crystal; symmetry; case; functional; remark; result
the reaction Ni(tmeda)Cl2* → Ni(CH3N(CH3)CH2CHN(CH3)CH3)Cl2* + H* on Al/Ni-terminated NiAl(110) precovered with 12.2 Al per nm²; -; 1.64 nm² cell, tmeda: tetramethylethylenediamine; rev-vdW-DF2; "this method missed its lab check on clean surfaces' barriers; the surface itself rearranges; only an estimate, as no saddle converged"; energy of the activated complex relative to the reactant in the gas phase -1.16 eV
gas-phase dissociative electron attachment e⁻ + AsMe2(NCO) → AsMe(NCO) + CH3⁻; -; -; ωB97M-V//ωB97X-D3(BJ); not checked against measurements; reaction threshold energy from thermochemistry at 0 K 2.66 eV
TiN(111)/o-Hf0.5Zr0.5O2/TiN(111) capacitor with 5.6 excess O atoms/nm²; -; "O atom (bonded to 2 Hf at 2.14 to 2.29 Å and 3 Ti at 2.17 to 2.47 Å; 1.5 Å outside the electrode's outer plane that the polarization points towards) in a stack"; PBEsol ΔSCF on r²SCAN geometries; "atoms' shifts narrowly missed their lab check; one small model of the interface; the oxide has a head-to-head domain wall; the oxide's binding energies are probably too high"; BE(O 1s) from the Fermi level after calibration against a single measured line 531.75 eV
bcc Mo Σ5 (310)[001] symmetrical tilt grain boundary containing Sn; -; substituting for Mo, 1.27 solute atoms per nm²; LAK + Landauer transport; "the same calculation in r2SCAN missed its lab check on pure metals' clean boundaries; may not be converged"; "excess specific resistance relative to the clean boundary 0.197 fΩ m²; area-specific resistance 0.900 fΩ m²; average reflection probability R 51.6 %; conductance per area from the Landauer formula 0.5727 ×10¹⁵ S/m²"
gas-phase reaction Fe(CO)4(NCMe) → Fe(CO)4 + MeCN; -; NCMe: acetonitrile; a collision-limit estimate on CCSD(T)//PBE0-D3(BJ); "not checked against measurements; a ground state's spin is unsure; a large T1 diagnostic"; "log10 of the upper limit to the high-pressure-limit rate constant (s⁻¹) at 200 °C 4.8; log10 of the upper limit to the high-pressure-limit rate constant (s⁻¹) at 300 °C 7.3; log10 of the upper limit to the high-pressure-limit rate constant (s⁻¹) at 400 °C 9.1"
freestanding Hf0.5Zr0.5O2 membrane with (100) faces and 6 cation layers, derived from the polar oIII polymorph (Pca2_1); -; polar axis c, Hf and Zr in alternate planes, with 1 NH3 taken up on each face per 26 Å² cell; r²SCAN+rVV10; not checked against measurements; "mean metal–NH2 distance for NH2 bonded to 2 metal atoms at the positive polar face 2.24 Å; average QTAIM charge of NH2 with 2 cation neighbors at the surface with positive polarization charge -0.57 e; average bond length of 2-fold coordinated O at the positive polar surface 2.01 Å; mean QTAIM charge of O with 2 nearest-neighbour cations at the polarisation's positive face -1.26 e; average bond length of 3-fold coordinated O at the positive polar surface 2.15 Å; mean QTAIM charge of O with 3 nearest-neighbour cations at the polarisation's positive face -1.35 e"
anatase (TiO2)_8 containing 3 substitutional Te at Ti positions; -; one quasi-random cell, stress-free, space group P1, the ideal anatase cell's axes a ≤ b; LDA; "the same calculation in r2SCAN+rVV10 missed its lab check; the anatase cell is partly reconstructed; the cell is polar, so this may be a frozen ferroelectric's response"; "frequency of the a-polarised soft phonon 74 cm-1; ω_soft (E ∥ b) 199 cm-1; frequency of the c-polarised soft phonon 74 cm-1; soft-mode dielectric strength normalised to the sum over all polar phonons (E ∥ a) 0.07; soft-mode fraction of the ionic dielectric tensor component ε_ion,bb 0.09; fraction of the c-axis ionic permittivity due to the soft mode 0.15"
interstitial hydrogen close to the interface between SiO2 and GaN(1-100); -; 5.7 Å into the GaN from interface 1, bonded to 1 Ga + 1 N at charge +1, bonded to 3 Ga at charge -1; TASK; "one site in one model; the same calculation in HSE06 missed its lab check"; Fermi level position above the GaN VBM where the stable charge state changes between +1 and -1 2.34 eV
amorphous Ta2O5 with 4.7 OH per nm²; -; "reaction O-H* + Ru(tmm)(CO)3 → O-Ru(CO)3(tmm·H)* (Ru(tmm)(CO)3 = tricarbonyl(trimethylenemethane)ruthenium) at a full inhibitor layer of trimethoxy(propyl)silane (bound by Si(nPr)(OMe)3 + H* → SiC5H13O2* + CH4O; 1.6 per nm²), less one molecule per cell,, 1.27 nm² cell"; r²SCAN+rVV10; "one patch of a glass that a learned potential made; the slab has a lower form"; "d_TS(H–C), reacting atoms 1.88 Å; d_TS(Ru–O), reacting atoms 2.73 Å; d_TS(O–H), reacting atoms 0.99 Å; d_TS(Ru–C), reacting atoms 3.15 Å"
an isolated pair of neutral Li and Al atoms; -; lowest electronic state found, relative to the separate atoms; scalar-relativistic CCSD(T); not checked against measurements; "energy relative to the separated atoms at R = 0.25 Å 641.6 eV; energy relative to the separated atoms at R = 0.3 Å 457.8 eV; energy relative to the separated atoms at R = 0.35 Å 343.4 eV; energy relative to the separated atoms at R = 0.4 Å 260.9 eV; energy relative to the separated atoms at R = 0.45 Å 198.2 eV; energy relative to the separated atoms at R = 0.5 Å 150.7 eV"
Ca2Pt2Cd; No. 71; r2SCAN structure, axes a < b < c; PBEsol + Boltzmann transport with a constant mean free path; the same calculation in r2SCAN missed its lab check; "295 K ordinary Hall coeff. (low field, B along a, − for electrons, + for holes) -0.772 ×10⁻¹⁰ m³/C; ordinary low-field Hall coefficient R_H for B ∥ b at 295 K (negative for electrons) -1.76 ×10⁻¹⁰ m³/C; low-field ordinary Hall coefficient R_H at 295 K for B ∥ c -1.19 ×10⁻¹⁰ m³/C; ordinary Hall effect (OHE) coefficient averaged over orientations at 295 K (weak field, negative for electrons) -1.24 ×10⁻¹⁰ m³/C"
AlN; No. 186; intrinsic I_2 fault on the (0001) plane, under 3% compressive strain along the plane's normal, counting the work against that constant stress; LDA on r²SCAN geometries; not checked against measurements; planar fault energy 310 mJ/m²